Calculations on neutral interstitial chromium (Cr_i) in bcc elemental chromium (periodic cell with 32 atoms) with r2SCAN yield an electronic density of states near the Fermi level (within about 0.4 eV) of 0.731 states/eV per atom.

Calculations on NbTaTi2C4 [Pmmm] with mBEEF yield an electronic density of states near the Fermi level (within about 0.4 eV) of 0.265 states/eV per atom.

With PBEsol, we obtain for a scandium-for-niobium substitution (Sc_Nb) in Au2Nb [P6/mmm] (site fraction 1/9) an electronic density of states near the Fermi level (within about 0.4 eV) of 0.330 states/eV per atom.

With vdW-DF-cx, we obtain for LuCuAs2 [P4/nmm] an electronic density of states near the Fermi level (within about 0.4 eV) of 0.238 states/eV per atom.